Calculations on BaCuP [P63/mmc, #194] with r²SCAN yield a mean atoms-in-molecules (AIM) charge on Ba of 1.30 e, a mean atoms-in-molecules (AIM) charge on Cu of -0.01 e and a mean atoms-in-molecules (AIM) charge on P of -1.29 e.